DFT results

According to ωB97M-V//r2SCAN+rVV10 with a CCSD(T) cluster correction, the reaction N-H* + SiMe3(NHSiMe3) → N-SiMe3* + SiMe3(NH2) (SiMe3(NHSiMe3) = hexamethyldisilazane) on a-Si3N4 with an areal density of 4.3 per nm² for NH2 and 4.3 per nm² for NH (1.16 nm² cell) (remark: not checked against measurements; its edge-sharing tetrahedra may be unusually reactive; one patch of a glass that a learned potential made; the slab has a lower form) has an energy change of reaction from isolated reactants to adsorbed products of -1.09 eV, a reaction energy including product desorption, relative to the separated reactants of -0.24 eV and a byproduct desorption energy, E_des of 0.85 eV.
According to rev-vdW-DF2, the reaction Si2H6* → SiH3SiH2* + H* on Mo(111) (remark: not checked against measurements) has a reaction energy at infinite separation of the adsorbed species of -1.57 eV.